First-principles data

We ran PET-MAD-S 1.6 (machine-learned potential) on InGaNSb in No. 160 and found that its lowest zone-center optical phonon frequency (negative if imaginary) is 64.27 1/cm.
When a sheet of tetragonal BiOI in P4/nmm (3 layers) is calculated with PBE+D3(BJ), the electron affinity χ is 4.7 eV.